Calculated properties

| compound | symmetry | case | method | remark | pair binding energy (negative = bound) [eV] |
|---|---|---|---|---|---|
| Ti8MoSi3C3 | Cm | middle pair | HSE06 | doubtful: it includes the strain energy of another functional's geometry | -0.019 |
| Zn2Pt19Ag15 | Cm | middle pair | BEEF-vdW | doubtful: it includes the strain energy of another functional's geometry | -0.118 |
| Ni6V6O19Cl2 | P1 | dopants close together | PBEsol | doubtful: the cells may differ in a second way, such as a distortion that only some of them made, so their differences needn't come from the stated change | -0.696 |
| Mg6Cd9Bi2Se13 | Cm | intermediate pair configuration | PBEsol+D3(BJ) | doubtful: it includes the strain energy of another functional's geometry | -0.176 |
| Mg12B23C | C2 | intermediate pair configuration | PET-MAD-S 1.6 (machine-learned potential) | - | 0.055 |
| Mg2Ag4Ga2OF13 | Pm | intermediate pair configuration | PBE0 | doubtful: it includes the strain energy of another functional's geometry | -0.052 |
| Mg2Cd2Zn4AsTe7 | Cm | intermediate pair configuration | GAM | doubtful: it includes the strain energy of another functional's geometry | -0.012 |
| AlZn7S5Te3 | P1 | intermediate pair configuration | PET-OMat-S (machine-learned potential) | - | 0.749 |
| ZrAl8B18 | R-3m | far pair | optB88-vdW | doubtful: it includes the strain energy of another functional's geometry | -0.150 |
| Ca2Rh2In7Sn | P1 | dopants close together | HSE12s | doubtful: it includes the strain energy of another functional's geometry | 0.265 |
| In7NiSe8 | Cm | pair in the far arrangement | optPBE-vdW | doubtful: it includes the strain energy of another functional's geometry | -0.104 |
| NaZn7O8 | P-4m2 | pair in the far arrangement | SCAN+rVV10 | doubtful: it includes the strain energy of another functional's geometry | 0.230 |
| Fe8NiGa3 | P1 | dopants close together | PBEsol | doubtful: the cells may differ in a second way, such as a distortion that only some of them made, so their differences needn't come from the stated change | 0.007 |
| Ti4In9Hg | Pm | middle pair | r²SCAN | doubtful: the reference from which the result counts may be unsound | -0.004 |
| Al16P10SiAs5 | P1 | dopants close together | vdW-DF2 | doubtful: it includes the strain energy of another functional's geometry | 0.019 |
| Nb9AlB17 | Cm | intermediate pair configuration | SevenNet-0 (machine-learned potential) | - | -0.616 |
| La2Nb25C27 | R-3m | pair in the far arrangement | r²SCAN+D3(BJ)-ATM+SOC | doubtful: it includes the strain energy of another functional's geometry | -0.314 |
| Mg5Pt20Zn13Sn2 | I4 | dopants close together | PET-OMat-S (machine-learned potential) | - | 0.326 |
| AlGe9Si2 | P1 | dopants close together | PBEsol | doubtful | 0.208 |
| Zr4Ti7VMo4 | C2/m | pair in the far arrangement | MACE-MPA-0 (machine-learned potential) | doubtful | 0.030 |
| Y4Hf4Zn7Cd | I4/mmm | close pair | HSE06 | doubtful: it includes the strain energy of another functional's geometry | -0.058 |
| Y7RuO12 | P1 | dopants close together | HSE06 | doubtful: it includes the strain energy of another functional's geometry | 0.118 |
| MoW5S3Te9 | Cm | far pair | optPBE-vdW | doubtful: it includes the strain energy of another functional's geometry | -0.002 |
| La6Sc3Pd2Ir10Sb9 | P2 | pair in the far arrangement | r²SCAN | doubtful | 0.273 |
| Cs6Li9S2Br13 | P1 | intermediate pair configuration | PBEsol | - | -1.954 |
| Rb2Sr4Bi2O9F | Cm | pair in the far arrangement | r²SCAN | doubtful: the cells may differ in a second way, such as a distortion that only some of them made, so their differences needn't come from the stated change | -1.682 |
| Ca9Mg9Pd16Au2Si18 | C2/m | far pair | r²SCAN | doubtful | -0.002 |
| Hg2Zn6SeS7 | Cm | close pair | r²SCAN | - | 0.081 |
| Cd9Se3Te5S | P31m | dopants close together | SCAN | doubtful: it includes the strain energy of another functional's geometry | 0.133 |
| Sr9LaPd4In2 | P1 | intermediate pair configuration | vdW-DF-cx | doubtful: it includes the strain energy of another functional's geometry | 0.034 |
| Ge23Se | P1 | intermediate pair configuration | PET-OMAD-S (machine-learned potential) | doubtful: the cells may differ in a second way, such as a distortion that only some of them made, so their differences needn't come from the stated change | 0.170 |
| Ti9Sc2Al25 | C2 | pair in the far arrangement | HSE06 | doubtful: it includes the strain energy of another functional's geometry | 0.611 |